Within HSE03, Ba2VO4 (space group I4/mmm) is found to have a G_VRH of 52.89 GPa, a Young's modulus E in the Hill approximation of 134.6 GPa, a stiffness matrix element C11 of 192.5 GPa, a stiffness matrix element C12 of 60.14 GPa, a stiffness matrix element C13 of 58.92 GPa and a stiffness matrix element C33 of 152.5 GPa.